PBE run on HfZr2SiO8 (space group Pmm2) finished: mean electron mass = 0.40 electron masses
PBE+rVV10L run on Sn3PtS8 (space group P-3m1) (remark: doubtful: it includes the strain energy of another functional's geometry) finished: energy of formation = -0.5 eV per atom